Calculated properties

[MACE-MPA-0 (machine-learned potential)] Zn4Si3GeO12 (space group P-1, No. 2): E_f = -2.00 eV per atom